DFT results

Q: What does r2SCAN give for Zr4RhCu (P4/mmm)?
A: The ε″ (interband, 0.5 eV) is 84, the ε″ (interband, 0.75 eV) is 60, the ε″ (interband, 1 eV) is 43, the ε″ (interband, 1.25 eV) is 36, the ε″ (interband, 1.5 eV) is 25 and the ε″ (interband, 2 eV) is 28.